With LDA, we obtain for MgZnBiSbN4 (Pc, monoclinic) (remark: doubtful: it includes the strain energy of another functional's geometry) an energy of mixing ΔE_mix (reference states: Mg2BiSbN4 and Zn2BiSbN4, both in space group Pmn21) of 3.992 meV atom⁻¹.